1. amorphous Al2O3 with no terminating surface groups, tetrakis(dimethylamido)hafnium adsorbed on a full inhibitor layer of (dimethylamino)trimethylsilane (bound by SiMe3(NMe2) → SiC4H12N* + CH3*; 0.9 per nm²), 1.11 nm² surface unit cell: r2SCAN+rVV10 (remark: one patch of a glass that a learned potential made) closest H···Al contact, H of the molecule to Al of the surface 2.97 Å, vertical position of the precursor's Hf atom relative to the topmost non-hydrogen atom of the unperturbed layer, positive above 0.9 Å, net molecular charge in the adsorbed state (Bader partitioning) -0.01 e